| Formula | Space group | Case | Theory | Remark | Result |
|---|---|---|---|---|---|
| GaPdZr4 | No. 124 | (210) slab | r2SCAN | - | vacuum work function 3.65 eV |
| Ru16GaSi15 | Fm-3m | (211) surface | r2SCAN | - | specific surface energy 2.12 J/m2 |
| rock salt SrTe | No. 225 | hydrogen interstitial (H_i) | r2SCAN | - | H–host binding energy for a single guest atom -1.75 eV; effective volume of one added hydrogen atom 1.6 Å³; change in the cell's net magnetic moment due to a single hydrogen interstitial 0.99 μ_B |
| MgPSSe2 | No. 12 | - | r2SCAN+rVV10 | - | volumetric mass density 3.55 g cm⁻³; formation energy with respect to competing phases 3 meV atom⁻¹; atomization energy per atom 3.56 eV atom⁻¹ |
| B6EuMn2 | No. 71 | - | r2SCAN | - | volume per atom 9.4 Å^3/atom |
| CaO6TeTi | No. 149 | (10-11) slab | r2SCAN | may be polar | specific surface energy 1.04 J/m2 |
| GaLuO4Zn | No. 12 | - | r2SCAN | - | volumetric mass density 7.47 g cm⁻³; formation energy with respect to competing phases 27 meV atom⁻¹; atomization energy per atom 5.45 eV atom⁻¹ |
| La12Ni23PdRh36 | No. 187 | - | r2SCAN | - | volumetric mass density 9.80 g cm⁻³; formation energy with respect to competing phases 10 meV atom⁻¹; atomization energy per atom 5.28 eV atom⁻¹; electronic density of states at the Fermi level N(EF) 0.90 per eV per atom |
| Mo3Zn2N | P4132 | - | r2SCAN | - | shear modulus of elasticity 112 GPa; Young's modulus 292 GPa |
| BaO6Ru2 | No. 162 | neutral vacant oxygen site (Va_O), O-rich | r2SCAN | - | formation enthalpy 3.23 eV |
| AlIn2P3 | No. 119 | iron dopant on an aluminum site (Fe_Al) | the study of a defect (r2SCAN, against HSE06's band edges) | - | E_f(defect) at EF = (EV + EC)/2 for the most favorable chemical potentials 1.38 eV; defect formation energy at mid-gap on the lowest-energy site under the most favorable growth conditions 1.38 eV |
| Pt6SnZr | No. 123 | (112) slab | r2SCAN+rVV10 | - | vacuum work function 5.16 eV |